First-principles data

isolated Ir adatom on H-passivated Si(111) with one H per top-layer Si atom, adsorbate–surface reactions permitted by r²SCAN+rVV10 (remark: this method missed its lab check; it reacts with the surface, and a lower structure may well be missing) -> binding energy against the free atom (positive if bound) 5.18 eV
isolated Ag adatom on clean, distorted cubic TaN(100), adsorption only, no surface reaction by r²SCAN+rVV10 (remark: this method missed its lab check; the slab's magnetism may be an artefact; a soft, vacancy-free slab, unlike the real crystal) -> binding energy against the free atom (positive if bound) 2.02 eV